| crystal | symmetry | functional | remark | D(E) averaged from about 0.2 eV below to about 0.2 eV above E_F [states/eV per atom] |
|---|---|---|---|---|
| Nb3Pd | Cmmm | r2SCAN | doubtful | 0.826 |